| Compound | Symmetry | Theory | Magnetic moment per atom [μB per atom] |
|---|---|---|---|
| Ca2AlTaO6 | R-3 | DFT-r2SCAN | 0.00 |
| orthorhombic Sr3O5 | #44 | DFT-r2SCAN | 0.00 |
| KNb2O5 | I41/amd | DFT-r2SCAN | 0.00 |
| tetragonal Ga37Zn2Rh5 | #89 | DFT-r2SCAN | 0.00 |